Simulation summary

monoclinic Cu₂GeS₃ | r²SCAN | atomic volume 18.3 Å³ per atom
cubic ordered Cd₀.₂₅Hg₀.₇₅Te (P4̄3m, no. 215) | Stillinger-Weber (force field) | atomic volume 33.8 Å³ per atom
orthorhombic YTaGa₂As₂ (F222, no. 22) | GGA-PBEsol | atomic volume 17.8 Å³ per atom
TlIn3S4 (I-42m) | vdW-DF | atomic volume 29.3 Å³ per atom
Ti2NbVO8 (C222) | MACE-MPA-0 (machine-learned potential) | atomic volume 12.4 Å³ per atom
cubic K₃GaCl₆ (Fm3̄m, no. 225) | GGA-PBEsol | atomic volume 28.6 Å³ per atom
rhombohedral K₂PbP₃ (R3̄m, no. 166) | r²SCAN | atomic volume 24.1 Å³ per atom
monoclinic ZrTiGeSi₃ (C2, no. 5) | LDA | atomic volume 15.1 Å³ per atom
spinel MgGa₂O₄ (Fd3̄m, no. 227) | GFN1-xTB (tight binding) | atomic volume 11.0 Å³ per atom
rhombohedral LiSr₃AsO₆ (R3̄c, no. 167) | GGA-PBEsol | atomic volume 12.9 Å³ per atom
monoclinic Zn₂SO (Cm, no. 8) | GGA-PBEsol | atomic volume 15.1 Å³ per atom
triclinic InGaAl₂P₄ (P1, no. 1) | GFN1-xTB (tight binding) | atomic volume 22.7 Å³ per atom
orthorhombic MgGe₅O₆ (Pmm2, no. 25) | r2SCAN+rVV10 | atomic volume 14.4 Å³ per atom
rhombohedral ordered Ba₀.₅Sr₀.₅F₂ (R3̄m, no. 166) | PET-MAD-S 1.6 (machine-learned potential) | atomic volume 18.0 Å³ per atom
monoclinic In₂AlN₂P (Cm, no. 8) | LDA | atomic volume 16.4 Å³ per atom
NaLaZr2O6 (Cmmm) | r²SCAN | atomic volume 13.6 Å³ per atom